1. ZnNaK2F6 (Fm-3m, #225), (110) facet, film 5.9 angstroms in thickness: HSE06 calculated band gap 0.0 eV
2. Ag8As (I4/mmm, #139), (100) facet, film 8.7 angstroms in thickness: r2SCAN+SOC (remark: doubtful: it includes the strain energy of another functional's geometry) surface energy 1.0 J/m2